First-principles data

GGA-PBEsol predicts that the (110) surface of Fr2KYBr6 (Fm-3m) (12.4 Å film) has an ionisation energy of 6.26 eV.
LDA gives a nanosheet of In$_{2}$ZrSe$_{3}$ (P2$_{1}$/m) (1 ML) an ionisation energy of 4.38 eV.
GGA-PBEsol predicts that Ni substituting for Co in a sheet of AuCoF6 (1 in 4) has an ionisation energy of 7.93 eV.
LDA gives a (010) slab of CaBiO$_{2}$Cl (P2$_{1}$/m) (4.1 Å slab) an ionisation energy of 6.56 eV.
HSE06+D3 gives a nanosheet of Zr$_{2}$TiSn$_{2}$Se$_{10}$ (C2/m) (layer count 2) an ionisation energy of 6.24 eV.
HSE12 gives a (11$\bar{2}$0) slab of Y$_{2}$CN$_{2}$O$_{2}$ (P$\bar{3}$m1) (9.2 Å slab) an ionisation energy of 5.50 eV.
HSE predicts that an I dopant on a Cl site in a sheet of scandium oxide chloride (site fraction 1/8) (remark: doubtful) has an ionisation energy of 7.84 eV.
r2SCAN+D3(BJ)-ATM+SOC gives a nanosheet of Sn$_{2}$S$_{3}$Te (C2/m) (1 ML) an ionisation energy of 6.14 eV.
TASK predicts that a neutral Cl monovacancy in a sheet of CuC$_{4}$N$_{2}$H$_{4}$Cl$_{2}$ (26-atom supercell) (remark: doubtful) has an ionisation energy of 3.81 eV.
GGA-PBEsol predicts that a (10$\bar{1}$1) slab of barium metatantalate (P$\bar{3}$1m) (10.7 Å slab) has an ionisation energy of 7.04 eV.
HSE gives a thin (110)-oriented layer of magnesium metagermanate (with a thickness of about 8 Å) an ionisation energy of 7.37 eV.
HSE predicts that a (010) slab of MgCdSSe (Pm) (6.2 Å slab) has an ionisation energy of 6.55 eV.
HSE gives the (101) surface of LaAgF4 (P4/mmm) (6.6 Å film) an ionisation energy of 7.62 eV.
HISS predicts that the (100) surface of AgPbSeF (P4/nmm) (12.3 Å film) has an ionisation energy of 5.48 eV.
HISS predicts that a (10$\bar{1}$0) slab of ZrMoN$_{2}$ (P31m) (6.0 Å slab) has an ionisation energy of 3.30 eV.
LDA predicts that a (10$\bar{1}$0) slab of ZnPbF$_{6}$ (R$\bar{3}$) (7.6 Å slab) has an ionisation energy of 8.60 eV.